WC gives Hf6CrSn2 in P-62m a density of states within about 0.2 eV of the Fermi level of 0.890 states/eV per atom.
DFT-PBEsol gives CoTiF6 in Fm-3m a density of states within about 0.2 eV of the Fermi level of 0.803 states/eV per atom, a spin polarisation near the Fermi level of -100 %, a shear modulus (Hill average) of 39.66 GPa, a Young's modulus (Hill average) of 105.0 GPa, an elastic constant C11 of 218.2 GPa and an elastic constant C12 of 39.20 GPa.
TM predicts that TiTaNiGe5 in P4/mmm, no. 123 has a density of states within about 0.2 eV of the Fermi level of 0.578 states/eV per atom.
DFT-HSE06 gives ordered Mo0.5W0.5Co2Ni in Cmmm, no. 65 (-2.4% biaxial strain in the (010) plane) a density of states within about 0.2 eV of the Fermi level of 0.504 states/eV per atom, an energy relative to the unstrained cell of 16.75 meV/atom and a mean in-plane stress, positive in tension of -10.29 GPa.
r²SCAN+rVV10 predicts that MgZr2Mo in P4/mmm (+2.25% uniaxial strain along [001], other dimensions held) has a density of states within about 0.2 eV of the Fermi level of 0.915 states/eV per atom, a mean Fermi velocity of 3.210 10⁵ m/s, an energy relative to the unstrained cell of 2.498 meV/atom and a uniaxial stress, positive in tension of 1.762 GPa.
TM gives Ta2Nb2C5 in Cm, no. 8 (+2.4% biaxial strain in the (001) plane) a density of states within about 0.2 eV of the Fermi level of 0.390 states/eV per atom.
DFT (LDA) predicts that cupric oxide in Cmce, no. 64 (+1% uniaxial strain along [100]) has a density of states within about 0.2 eV of the Fermi level of 0.755 states/eV per atom.
r²SCAN-L gives Hf2TaNiSi4 in Pmm2 a density of states within about 0.2 eV of the Fermi level of 0.505 states/eV per atom.
DFT (LDA) predicts that SnPtS3Te in P3m1 (+0.8% uniaxial strain along [11-20]) has a density of states within about 0.2 eV of the Fermi level of 0.246 states/eV per atom.
DFT-PBEsol gives TiV2W in Immm a density of states within about 0.2 eV of the Fermi level of 1.351 states/eV per atom, a mean Fermi velocity of 3.204 10⁵ m/s, a shear modulus (Hill average) of 68.70 GPa, a Young's modulus (Hill average) of 184.2 GPa, a Poisson's ratio (Hill average) of 0.341 and a longitudinal speed of sound in a polycrystal of 5.450 km/s.
optB88-vdW predicts that double perovskite strontium copper tungstate has a density of states within about 0.2 eV of the Fermi level of 0.300 states/eV per atom.
vdW-DF2 gives PtPd3Ni2Si3 in Amm2, no. 38 (-0.75% biaxial strain in the (001) plane) a density of states within about 0.2 eV of the Fermi level of 0.231 states/eV per atom.